First-principles data

We ran HSE06 hybrid DFT on the (10-10) surface plane of LiLaAg$_2$P$_2$ in P-3m1 (t$_{film}$ = 11.1 Å) (remark: doubtful: it includes the strain energy of another functional's geometry) and found that its surface energy is 1.17 J/m².
When the (11-20) surface plane of InGa$_4$Bi in P6/mmm (t$_{film}$ = 9.5 Å) is calculated with PET-OMat-S (machine-learned potential), the surface energy is 0.35 J/m².
We ran r²SCAN+D3(BJ)-ATM on the (10-11) surface plane of Ca$_4$S$_3$ in R-3m (t$_{film}$ = 10.2 Å) and found that its surface energy is 1.21 J/m².
When the (001) surface plane of CoGeTe in Pbca (t$_{film}$ = 16.5 Å) is calculated with HISS+SOC (remark: doubtful: it includes the strain energy of another functional's geometry), the surface energy is 0.84 J/m².
We ran HSE06 hybrid DFT on the (100) surface plane of CaCo$_2$SiP in I4mm (t$_{film}$ = 7.6 Å) (remark: doubtful: it includes the strain energy of another functional's geometry) and found that its surface energy is 1.76 J/m².
We ran DFT (PBEsol) on the (100) surface plane of strontium titanium trioxide (SrTiO$_3$) in P2$_1$/m (t$_{film}$ = 21.5 Å) and found that its surface energy is 0.91 J/m².
We ran PET-OMat-S (machine-learned potential) on the (100) surface of ScNiP in Pnma (6.3 Å film) and found that its surface energy is 1.83 J/m².
When the (10-10) surface plane of Co$_5$Ni in P-62m (t$_{film}$ = 14.8 Å) is calculated with HSE06 hybrid DFT (remark: doubtful: it includes the strain energy of another functional's geometry), the surface energy is 0.80 J/m².
We ran BEEF-vdW on the (11-20) surface plane of Pd$_8$AuSn$_6$ in R-3 (t$_{film}$ = 7.8 Å) (remark: doubtful: it includes the strain energy of another functional's geometry) and found that its surface energy is 0.92 J/m².
When the (11-20) surface plane of AlBN$_2$ in R3m (t$_{film}$ = 4.3 Å) is calculated with r2SCAN meta-GGA, the surface energy is 1.82 J/m².
When the (100) surface plane of Sr$_2$HfS$_4$ in Pbam (t$_{film}$ = 18.2 Å) is calculated with rev-vdW-DF2 (remark: doubtful: it includes the strain energy of another functional's geometry), the surface energy is 1.02 J/m².
We ran HSE06 hybrid DFT on the (110) surface of Zn2SeTe in I-42d (6.2 Å film) and found that its surface energy is 0.33 J/m².
We ran MACE-MPA-0 (machine-learned potential) on the (11-20) surface of InGa2B2Sb5 in R3m (8.2 Å film) and found that its surface energy is 0.26 J/m².
When the (110) surface plane of YPd$_2$Sn in Fm-3m (t$_{film}$ = 4.7 Å) is calculated with HISS (remark: doubtful: it includes the strain energy of another functional's geometry), the surface energy is 1.02 J/m².
When the (10-10) surface plane of Hf$_6$ZnSn$_2$ in P-62m (t$_{film}$ = 19.8 Å) is calculated with MS1 (remark: doubtful: it includes the strain energy of another functional's geometry), the surface energy is 1.92 J/m².
We ran DFT-LDA on the (110) surface of WIr in P4/mmm (7.8 Å film) (remark: doubtful: it includes the strain energy of another functional's geometry) and found that its surface energy is 3.95 J/m².